First-principles data

According to PBEsol, monoclinic ordered NiGe0.5Si0.5 [#11] has a minimum first-shell coordination distance d_min of Ni of 2.263 Å and a distance from nickel to the furthest atom in its first coordination sphere of 2.782 Å.